| Crystal | Case | Functional | Shortest bond from adsorbate C to surface Hf [Å] | Shortest bond from adsorbate Al to surface O [Å] | Largest change in Al-C bond length on adsorption [Å] | Largest change in C-H bond length on adsorption [Å] |
|---|---|---|---|---|---|---|
| AlMe3 adsorbed on bare monoclinic HfO2(-111) | coverage 0.76 per nm², intact | r2SCAN+rVV10 | 2.52 | 1.79 | 0.148 | 0.011 |